DFT results

Hf2N2Te [C2/c]
functional: hybrid DFT (HSE06)
total magnetic moment per atom: 0.0 μB per atom

tetragonal InP₃N₆ [I-42d]
functional: DFT (r2SCAN)
bulk elastic modulus: 153 GPa

triclinic KTl₇U₂O₁₀ [P1]
functional: DFT (r2SCAN)
calculated band gap: 1.5 eV

orthorhombic Rb₄Ta₅W₁₀N₂₀ [Pmm2]
functional: r²SCAN+rVV10
total magnetic moment per atom: 0.0 μB per atom

triclinic AgBi₁₆Zr₁₅O₅₆ [P1]
functional: DFT (r2SCAN)
average volume per atom: 15 Å3/atom

tetragonal ordered Mg₀.₂₅Zn₀.₇₅Se [I-42m]
functional: DD-r²SCANH with spin-orbit coupling
calculated band gap: 3.1 eV

triclinic EuAg₇Cd₄InSn₃Te₁₂S₄ [P1]
functional: r²SCANh
site magnetic moment (max.): 6.85 μB
saturation magnetisation μ_0M_s: 0.08 T

hexagonal MgIn₂As₂ [P6₃/mmc]
functional: hybrid DFT (HSE06)
formation energy from the elements: -0.4 eV per atom